At the r²SCAN+rVV10 on r²SCAN geometries level, cleavage along a (001) plane doped with C at Si sites in MoSi2 (I4/mmm) (C11b structure, 2.44 C per nm² or 1 per 4 primitive cells of the plane, neutral cell, cut between atomic planes 1.33 Å apart, with Si outermost on both sides) (remark: not checked against measurements) shows a segregation energy per C atom from the bulk to the relaxed fracture surface (negative for an embrittler) of -2.31 eV, a relative change in relaxed work of separation with respect to the pure crystal of -16.5 % and a relaxed work of separation W_sep (both surfaces combined) of 4.57 J/m2.